Simulation summary

formula	case	method	remark	net areal density of W atoms added per cycle at 200 °C [atoms/nm²]
thermal (plasma-free) ALD of W on W(110), WF$_{6}$ + B$_{2}$H$_{6}$ chemistry	doses: 10 Pa for 2 s then 100 Pa for 10 s, with 5 s purges	a mean-field microkinetic model on rev-vdW-DF2 (worse than guessing on published processes)	this model missed its lab check; self-limited growth, with solid WB favoured	4.7